First-principles data

| Formula | System | Theory | Remark | Result |
|---|---|---|---|---|
| a free-standing (001) film of 6 cation layers cut from antipolar orthorhombic (Pbca) ZrO2 | indexed on a 10.1 × 5.3 × 5.1 Å cell, with 2 × (O replaced by 2 F) on each face per 53 Å² cell | r2SCAN+rVV10 | not checked against measurements | avg. bond length of surface F (bound to 1 cation) 1.92 Å; average atoms-in-molecules (AIM) charge per surface F atom bonded to 1 cation -0.70 e; mean cation–F bond length for 2-coordinate F at the surface 2.16 Å; average Bader charge on surface F atoms bonded to 2 cations -0.76 e; mean cation–O bond length for 2-coordinate O at the surface 1.98 Å; average Bader charge on surface O atoms bonded to 2 cations -1.27 e |
| free-standing SnO2 in the rutile structure (P42/mnm, (001) slab, thickness = 10 cation layers) | 23 Å² surface cell, 1 HF added to each of the top and bottom faces | r2SCAN+rVV10 | not checked against measurements; sensitive to the arrangement of H | mean bond length of F bound to 1 cation (at the face with the lower vacuum level) 1.91 Å; mean Bader charge of F bound to 1 cation (at the face with the lower vacuum level) -0.70 e; average bond length of 2-fold coordinated O at the surface with the lower vacuum level 1.97 Å; mean net Bader charge of O with 2 nearest-neighbor cations at the face with the lower E_vac -1.24 e; mean bond distance of OH bridging 2 cations on the side with the lower vacuum level 2.11 Å; average Bader charge of OH bridging 2 cations on the termination with the lower vacuum level -0.63 e |